Calculated properties

PET-OMAD-S (machine-learned potential) run on orthorhombic Pd5PtGe3 in Amm2, -3% isotropic strain within the (001) plane finished: E(ε) − E(0) = 11.15 meV atom⁻¹, mean biaxial stress (tension positive) = -3.858 GPa
MACE-MPA-0 (machine-learned potential) run on VWC in Pmn21, +1.6% uniaxial strain along [100] finished: E(ε) − E(0) = 3.013 meV atom⁻¹, σ (uniaxial, tension positive) = 5.234 GPa
MACE-MPA-0 (machine-learned potential) run on orthorhombic Mn2PtGa in Pmmm, under uniaxial strain of -1% in the [010] direction finished: E(ε) − E(0) = 0.355 meV atom⁻¹, σ (uniaxial, tension positive) = -0.717 GPa
Tersoff (force field) run on wurtzite ZnO in P63mc, under uniaxial strain of +2% in the [11-20] direction finished: E(ε) − E(0) = 0.885 meV atom⁻¹, σ (uniaxial, tension positive) = 0.640 GPa
LDA run on ordered GaSe0.5S0.5, nanosheet, in-plane strain: +0.5%, biaxial finished: E(ε) − E(0) = 0.343 meV atom⁻¹, average in-plane stress σ_2D (+ tensile, − compressive) = 0.531 N/m
PET-OMAD-S (machine-learned potential) run on trigonal Co2ZrSi6 in P-3m1, +2% isotropic strain within the (11-20) plane finished: E(ε) − E(0) = 8.906 meV atom⁻¹, mean biaxial stress (tension positive) = 4.829 GPa
r²SCAN run on GeS2, nanosheet, +3% in-plane uniaxial strain perpendicular to the shortest lattice vector finished: E(ε) − E(0) = 9.259 meV atom⁻¹, in-plane uniaxial stress (+ tensile, − compressive) = 2.391 N/m
LDA run on rhombohedral C in R-3m, -0.8% isotropic strain within the (0001) plane finished: E(ε) − E(0) = 4.546 meV atom⁻¹, mean biaxial stress (tension positive) = -10.48 GPa
PET-OMAD-S (machine-learned potential) run on Hf2ZrNb2N5 in R3m, +3.6% uniaxial strain along [11-20], other dimensions held finished: E(ε) − E(0) = 17.99 meV atom⁻¹, σ (uniaxial, tension positive) = 13.91 GPa
LDA run on ZrTiO4 in Cmmm, +1.6% biaxial strain in the (100) plane finished: E(ε) − E(0) = 9.700 meV atom⁻¹, mean biaxial stress (tension positive) = 8.379 GPa
PET-OMAD-S (machine-learned potential) run on monoclinic SnCd3Se2Te2 in C2/m, +2% isotropic strain within the (001) plane finished: E(ε) − E(0) = 5.747 meV atom⁻¹, mean biaxial stress (tension positive) = 1.758 GPa
PET-OMat-S (machine-learned potential) run on 3C-SiC in F-43m, +1% biaxial strain in the (111) plane, other dimensions held finished: E(ε) − E(0) = 3.658 meV atom⁻¹, mean biaxial stress (tension positive) = 5.456 GPa
bond-order (force field) run on cubic ZnTe, -3% (110) biaxial strain, out-of-plane dimension fixed finished: E(ε) − E(0) = 22.62 meV atom⁻¹, mean biaxial stress (tension positive) = -4.738 GPa
optB88-vdW run on rhombohedral LiInTe2 in R3m, +1% isotropic strain within the (0001) plane (remark: doubtful: it includes the strain energy of another functional's geometry) finished: E(ε) − E(0) = -1.908 meV atom⁻¹
GGA-PBEsol run on orthorhombic ordered PbZr0.5Ti0.5O3 in Pmm2, under uniaxial strain of -4.5% in the [010] direction finished: E(ε) − E(0) = 13.75 meV atom⁻¹, σ (uniaxial, tension positive) = -6.258 GPa
PET-OMat-S (machine-learned potential) run on tetragonal ordered Hf0.75Zr0.25O2 in P-4m2, +0.75% isotropic strain within the (100) plane finished: E(ε) − E(0) = 1.020 meV atom⁻¹, mean biaxial stress (tension positive) = 1.891 GPa
GGA-PBEsol run on monoclinic Ta3VO10 in Pm, +3% (001) biaxial strain, out-of-plane dimension fixed finished: E(ε) − E(0) = 25.35 meV atom⁻¹, mean biaxial stress (tension positive) = 9.648 GPa
rigid-ion Morse (force field) run on monoclinic ordered Sn0.5Si0.5O2 in P2, +1.6% isotropic strain within the (010) plane finished: E(ε) − E(0) = 2.182 meV atom⁻¹, mean biaxial stress (tension positive) = 1.406 GPa
PBE+D3(BJ) run on monoclinic InGa5PAs5 in Cm, +1.5% isotropic strain within the (010) plane finished: E(ε) − E(0) = 4.669 meV atom⁻¹, mean biaxial stress (tension positive) = 2.068 GPa
PET-MAD-S 1.6 (machine-learned potential) run on B2 MgSc, uniaxial strain ∥ [110]: +1.6%, transverse dimensions constant finished: E(ε) − E(0) = 2.108 meV atom⁻¹, σ (uniaxial, tension positive) = 1.768 GPa
Stillinger-Weber (force field) run on hexagonal CdSe, under uniaxial strain of -1% in the [0001] direction finished: E(ε) − E(0) = 0.766 meV atom⁻¹, σ (uniaxial, tension positive) = -0.883 GPa
PET-OMat-S (machine-learned potential) run on monoclinic ordered Cd0.75Zn0.25S0.25Se0.75 in Pm, +2.4% (001) biaxial strain, out-of-plane dimension fixed finished: E(ε) − E(0) = 10.27 meV atom⁻¹, mean biaxial stress (tension positive) = 2.384 GPa
LDA run on MoSeTe, nanosheet, in-plane strain: -2.4%, biaxial finished: E(ε) − E(0) = 17.24 meV atom⁻¹, average in-plane stress σ_2D (+ tensile, − compressive) = -3.540 N/m
PET-OMAD-S+D3(BJ) (machine-learned potential) run on sinoite (Si2N2O), -2.4% isotropic strain within the (010) plane finished: E(ε) − E(0) = 12.28 meV atom⁻¹, mean biaxial stress (tension positive) = -7.049 GPa